With r²SCAN+D3(BJ), we obtain for N substituting for O (3-fold site) in Sr2ScZrO6 [C2/m] (1 in 18) (remark: doubtful: it includes the strain energy of another functional's geometry) a substitution energy E_sub of 5.17 eV. With SCAN+rVV10, we obtain for a Sb-for-Te substitution in a sheet of ZrHfS2Te2 (doped with 25% antimony) (remark: doubtful) a vacuum work function of 5.50 eV. Calculations on a Heusler AlNi2Sc(110) slab (thickness t = 6.3 Å) with r2SCAN yield a surface energy per unit area of 1.62 J m⁻². Calculations on NiCu8Al3 [C2] with vdW-DF2 yield a N(E) within ~0.4 eV of EF of 0.338 states/eV per atom.